Calculated properties

Cu2KO2Rb (Amm2, #38); r2SCAN+D4; ΔH_mix relative to KCuO (Cmcm) and RbCuO (Cmcm) 6.720 meV atom⁻¹